First-principles data

- rhombohedral AgAsSe2 (R-3m, #166): rev-vdW-DF2 energy of formation -0.08 eV per atom [lab value: AgAsSe2 (phase not stated): formation enthalpy = -54.4 kJ/mol (298 K, EMF)]